Calculated properties

| Compound | System | Theory | Remark | Shortest bond length W-O [Å] | Longest bond length W-O [Å] | Bond length W-H [Å] | Shortest bond length W-W [Å] | Longest bond length W-W [Å] |
|---|---|---|---|---|---|---|---|---|
| W(110) with half a monolayer of O adsorbed at three-fold hollows in a (2×1) pattern | surface W atom (bonded to 2 O, H and 10 W; 1.2 Å below the adsorbate-free surface's top heavy atom; one of 2 alike) beside the adsorbed product of the step H2 → H* + H* (H2 dissociates at a bond to H), coverage 0.88 × 10¹⁴ cm⁻² | r2SCAN+rVV10 | the product may have lower forms | 2.03 | 2.09 | 2.11 | 2.66 | 3.21 |